Computed values

- CdI2-type hafnium diselenide, -1.5% uniaxial deformation along [0001]: vdW-DF2 hole eff. mass (directional harmonic avg.) 0.567 m_e, energy relative to the unstrained structure 0.663 meV/atom, uniaxial stress (tension positive) -0.472 GPa
- Sn$_3$Cd$_4$SeTe$_6$ in C2/m: PET-OMat-S (machine-learned potential) cell volume per atom 29.8 Å³ per atom
- LaYP$_2$ in R$\bar{3}$m: rMS-RPBEl E$_{form}$ -1.66 eV atom⁻¹
- ZrSnO$_4$ in I4$_1$md: HSE06 calculated bandgap energy 4.11 eV
- Sr$_3$NiO$_4$ in Pm$\bar{3}$m: AM05+U (remark: not the ground state; doubtful) conduction-band effective mass 1.69 m_e
- C (carbon) in C2/m, +1% uniaxial deformation along [100]: vdW-DF2 calculated minimum vertical band gap 5.160 eV [expt.: unstrained C (diamond): smallest direct gap = 7.3 eV (E0' transition)]
- ordered MgMnS$_{1.5}$Te$_{0.5}$ in Cm, two-up, one-down spin sequence: r²SCAN largest on-site spin moment 4.410 Bohr magnetons, ΔE vs. the calculation with initially parallel spins -91.56 meV per Mn atom
- AuAlTi2O6 in P4/mmm, at 12 GPa: PBEsol (remark: doubtful: the average over energy may be far from the value at the Fermi level itself, and can even change the other way) N(E) within ~0.2 eV of E$_F$ 0.210 states/eV per atom